We ran MACE-MPA-0 (machine-learned potential) on Ru4CuAl3 in P4/mmm and found that its GH is 107.3 GPa, its VRH Young's modulus is 272.9 GPa, its single-crystal elastic constant C11 is 350.7 GPa, its single-crystal elastic constant C12 is 108.8 GPa, its single-crystal elastic constant C13 is 140.2 GPa and its single-crystal elastic constant C33 is 310.4 GPa.
When CrB-type vanadium monoboride in Cmcm (-1.5% [100] uniaxial strain) is calculated with DFT (PBEsol), the DOS within ~0.2 eV of EF is 0.306 states/eV per atom, the mean carrier speed at the Fermi energy is 4.129 10⁵ m/s, the strain energy is 3.068 meV per atom and the longitudinal stress in uniaxial tension (+) or compression (−) is -7.160 GPa.